| Compound | Symmetry | Theory | Volume [A^3/atom] |
|---|---|---|---|
| hafnium titanium oxide (HfTiO$_4$) | I$\bar{4}$m2 | PBE+U | 13.2 |